1. diamond cubic Si (Fd-3m), interstitial Sc, net spin 2 μB at charge +1 and 3 μB at charge 0: HSE06 (remark: the spin is unsure; such barriers missed their lab check, and real ones can be far lower) ΔE_b for e⁻ capture (Marcus), initial charge state +1 0.12 eV
2. amorphous La2Si2O7, reaction La-O + HF → La-F + H-O of one molecule with one La-O bond, at one 2.36 Å bond picked for a low transition state and for a low product, with the attacked La bonded to 7 O, and the leaving O to 3 La at angles of 109° and 110° to the bond: PBE0-D3(BJ) on r2SCAN+rVV10 geometries (remark: the same calculation in r2SCAN+rVV10 missed its lab check on reaction energies; a learned potential made the glass; other bonds change too; the search is unsure in glasses with a metal; the molecule falls apart with no barrier; the attacked bond doesn't fully break) reaction energy relative to the gas-phase molecule and the pristine glass (negative = exothermic) -2.46 eV
3. zinc blende Ge0.5Si0.5, germanium vacancies, ordered model, charge +2, no free-carrier scattering: r2SCAN + T-matrix and Boltzmann transport (remark: this method missed its lab check on dopants that give free carriers; the real, disordered material conducts heat much less well; a lower structure may have been missed; this charge state may not be the stable one; rough, as an atom is too loosely held to be harmonic; sensitive to a small gap between the defect's levels) critical defect concentration for a 10% drop in κ_L at room temperature 4.3e+17 per cm³, critical defect concentration for a 50% drop in κ_L at room temperature 9.8e+18 per cm³
4. the reaction SiH2OC(CH3)(CHC(CH3)(O))* → SiHOC(CH3)(CHC(CH3)(O))* + H* on Cu(111): harmonic transition-state theory on optB88-vdW//rev-vdW-DF2 (remark: the same calculation in rev-vdW-DF2 missed its lab check on barriers) base-10 logarithm of the forward reaction rate constant in s⁻¹ at 200 °C 9.3, base-10 logarithm of the forward reaction rate constant in s⁻¹ at 300 °C 9.9, base-10 logarithm of the forward reaction rate constant in s⁻¹ at 400 °C 10.4, 300 °C reverse rate constant per site at unit coverages, log10(k/s⁻¹) 11.4
5. fcc Ir symmetric tilt Σ5 (210)/[001] GB with Sn solute, one solute atom per 0.83 nm²: r2SCAN (remark: only its sign was checked against measurements; the fracture surfaces are metastable) Rice-Wang change in work of separation per solute atom, solute at its most stable site on either fracture surface (negative if embrittling) -2.17 eV, solute-induced change in work of separation, with the solute at its most stable site on either fracture surface -0.42 J m⁻²
6. aqueous cleavage of the B-O bond of [B(OH)3-OSiH3]⁻ (a cluster model of borosilicate glass) by water, 3 further explicit waters, in pure water, dissociative path: DLPNO-CCSD(T)/CBS//B3LYP-D4 plus ωB97M-V/SMD solvation (remark: this method missed its lab check; the change with temperature is unreliable) log10 of the pseudo-first-order Eyring rate constant per bond in s⁻¹ at 80 °C in pure water 4.9, log10 of the pseudo-first-order Eyring rate constant per bond in s⁻¹ at 160 °C in pure water 4.9
7. otherwise adsorbate-free Si(001) 2×1 surface with one P atom in the subsurface directly under the adsorption site, reaction SiH2* → SiH* + H* (decomposition of an adsorbed fragment; the group's H moves to a surface Si atom that is bonded to its site) bridging neighbouring atoms of two dimers in one row (Si and Si), 2.36 nm² cell: transition-state theory on r2SCAN+rVV10 (remark: this method missed its lab check on barriers) common logarithm of the reaction rate constant over the barrier (s⁻¹) at T = 400 °C 6.2, common logarithm of the reaction rate constant over the barrier (s⁻¹) at T = 600 °C 7.8, common logarithm of the reaction rate constant over the barrier (s⁻¹) at T = 800 °C 8.8, common logarithm of the reaction rate constant over the barrier (s⁻¹) at T = 1000 °C 9.5
8. interstitial H in a non-crystalline In-Ga-Zn mixed oxide (In:Ga:Zn = 1:4:1 by moles of metal), charge +1, as a hydroxyl whose O is bonded to Ga at 1.87 Å, In at 2.24 Å, Zn at 2.49 Å, with the next O 2.01 Å from H: r2SCAN (remark: a learned potential made the glass; this method's wavenumbers just missed their lab check) harmonic ν(O-H) 3600 1/cm, bond length d(O-H) 0.973 Å, net Bader charge of H 0.61 e